[TASK] Ga vacancy near the interface of an Al₂O₃ layer on a GaN(0001) substrate, 0.8 Å into the GaN from interface 1, the Ga face, (0001), of GaN against Al2O3 (remark: one site in one model; includes a wider rearrangement of the stack; the same calculation in HSE06 missed its lab check): ε(-2/-3) − E_VBM, GaN = 1.59 eV
[harmonic transition-state theory on optB88-vdW//rev-vdW-DF2] elementary step C₆H₆* + O* → cyclo-CCHCHCHCHCH* + OH* over Ir(100) (remark: the same calculation in rev-vdW-DF2 missed its lab check on barriers): lg(kf/s⁻¹) at 200 °C, site-normalised, unit coverages = 0.8, lg(kf/s⁻¹) at 300 °C, site-normalised, unit coverages = 2.8, lg(kf/s⁻¹) at 400 °C, site-normalised, unit coverages = 4.2, log10(k_rev/s⁻¹) at 300 °C, per site at unit coverages = 8.9
[r2SCAN+rVV10] a-SiO₂ terminated by OH at an areal density of 4.1 nm⁻², band of the rock of CH3 bonded to N (mixed with the rock of CH3 bonded to C; rock of CH2 bonded to C and N; the higher in wavenumber of 2 such; one mode per cell) at the reacting site after the step (O)2Hf(NEtMe)2* + H2O → (O)2Hf(NEtMe)(OH)* + HNEtMe (earlier: Hf(NEtMe)4 binds at O-H and loses NEtMe as HNEtMe, then the grafted group loses NEtMe as HNEtMe to another O-H), 1.5 nm² cell (remark: not checked against measurements; one small patch, and a learned potential made the glass; the product may have lower forms): IR intensity per cell with the field normal to the surface = 0.3 km/mol
[r2SCAN ΔSCF on HSE06 geometries] amorphous Al2O3 on bixbyite In2O3(001), Al atom (bonded to 5 O at 1.74 to 2.03 Å; 3.8 Å from the defect's centre; 1.4 Å into the amorphous Al2O3 from the interface) at an O vacancy with 2 N in place of 2 O beside it (charge +4; 0.9 Å into the amorphous Al2O3 from the interface) in a stack (remark: atoms' shifts narrowly missed their lab check; one small model of the interface; includes a wider rearrangement of the stack; atoms move off their sites; the frozen core made Al's shifts 12% off in test molecules): EB − ⟨EB⟩ for Al 2p (average taken inside the amorphous Al₂O₃ without the defect) = 0.20 eV
[LAK on r2SCAN geometries] amorphous indium gallium zinc oxide with an atomic ratio of In:Ga:Zn = 4:2:3, In atom (neighbours O at 2.05, 2.06, 2.07, 2.09 and 2.52 Å; nearest metal Zn at 3.18 Å; 2.58 Å from the defect) at interstitial H (charge +1; as a hydroxyl; nearest metals In at 2.6 Å, In at 2.7 Å, In at 2.8 Å, In at 2.9 Å and Ga at 3.1 Å) (remark: such values missed their lab check, which had only other elements; a learned potential made the glass): ¹¹⁵In NMR quadrupolar coupling parameter C_Q = 160 MHz, EFG asymmetry parameter η = 0.25
[BEEF-vdW on rescaled rev-vdW-DF2 geometries] inward diffusive transport of phosphorus at the stepped (101̄5)-oriented Ru surface, 1.0 P atoms/nm², from its most stable site on the surface to that 2.15 to 4.3 Å deep (remark: not checked against measurements; a lower route may have been missed): overall ΔE‡ (no ZPE correction) = 5.80 eV
[transition-state theory on r2SCAN+rVV10] NH₂/NH-terminated β-Si₃N₄(0001) (6.0 and 6.0 nm⁻², respectively), etch step (*N)2SiF2 + HF(g) → (*N)SiF3 + *NH (HF breaking the Si-N back bond; once the site has reacted with 1 HF; the site also has a dative bond to *NH2), 1.50 nm² cell (remark: this method missed its lab check on barriers; a higher saddle may lie on the way): log10 of the reaction rate per free site (s⁻¹) from the gas at 1 Torr and 250 °C = 0.4, log10 of the reaction rate per free site (s⁻¹) from the gas at 1 Torr and 600 °C = 1.3, log10 of the rate coefficient in s⁻¹ for crossing the activation barrier from the adsorbed state, 25 °C = -5.7, log10 of the rate coefficient in s⁻¹ for crossing the activation barrier from the adsorbed state, 250 °C = 2.1, log10 of the rate coefficient in s⁻¹ for crossing the activation barrier from the adsorbed state, 600 °C = 6.3
[LAK on r2SCAN+rVV10 geometries] Mn-doped 2H-WSe₂ (P63/mmc) with 4.17% of W sites substituted (6.7×10²⁰ cm⁻³), bulk layered crystal, periodic array of neutral dopants, at the undoped r2SCAN+rVV10 lattice, site symmetry mm2, no spin-orbit coupling (remark: not checked against measurements; another form is close in energy, and other methods may prefer it): spin magnetic moment per dopant atom = 1 μB, atom-resolved magnetic moment M(Mn) = 2.66 μB, magnetic moment on the ligands of Mn = -0.48 μB